First-principles data

Y2RuPt3Ga4 intermetallic (P-4m2), neutral Ru-site vacancy, relative to the pure elements, supercell of 40 atoms; PET-OMat-S (machine-learned potential); formation energy: 0.39 eV
Sr2Pt2Sb3As (Amm2); BEEF-vdW; density of states within about 0.4 eV of the Fermi level: 0.373 states/eV per atom
Ti2WRh intermetallic (P4/mmm), (110) surface, thickness t = 4.4 Å; DFT-PBEsol; surface energy: 2.57 J/m2
Cd2SeTe (Pmn2_1), (010) surface, thickness t = 8.9 Å; DFT (r2SCAN); surface energy: 0.27 J/m2
Mo2CoNi2Si4 (molybdenum cobalt nickel silicide) (P-3m1), (11-20) surface, thickness t = 5.6 Å; DFT-PBEsol; calculated band gap: 0.00 eV
Ag2HgGeS3Se (Cm), (010) surface, 15.9 Å film; DFT-PBEsol; surface energy: 0.34 J/m2
Mg2SiO4 (Cmc21), Nb substituting for Si, 1 in 6; MVS; net spin moment of the cell: 1.001 μB; largest spin moment on one atom: 0.723 μB
Pb5MgTeSe3S2 (I4mm); DFT (r2SCAN); hole mass (harmonic mean over directions): 0.146 m_e
SrAl2H2 (strontium aluminum hydride), (11-20) surface slab, thickness of about 14 Å, with substitution of the outermost H by Cl; DFT-PBEsol; work function: 4.37 eV
Pt4Cu3 intermetallic (I4/mmm); MEAM (force field); bulk modulus: 195 GPa
TiRhCu2 intermetallic (P4/mmm), neutral Rh-on-Ti antisite defect, 32-atom simulation cell; DFT-PBEsol; density of states within about 0.4 eV of the Fermi level: 0.823 states/eV per atom
GaBP2 (P3m1), neutral Ga vacancy (site 2 of 2), 32-atom cell, from the pure elements; hybrid DFT (HSE06) (remark: doubtful: it includes the strain energy of another functional's geometry); formation energy: 2.53 eV
SrTeO4 (C2/c); M11-L; calculated widest gap near the Fermi level: 2.598 eV; calculated gap between filled and empty levels: 2.598 eV
TaAu5 intermetallic (P-62m), (10-10) surface, thickness t = 12.8 Å; DFT (r2SCAN); surface energy: 1.36 J/m2
RbKPt2O4 (rubidium potassium platinum oxide) (Amm2), (010) surface, thickness t = 9.5 Å; DFT (r2SCAN); density of states within about 0.2 eV of the Fermi level: 0.526 states/eV per atom
Ag4Cu intermetallic (P4/mmm), (110) surface, thickness t = 8.1 Å; SOGGA (remark: doubtful: it includes the strain energy of another functional's geometry); surface energy: 1.27 J/m2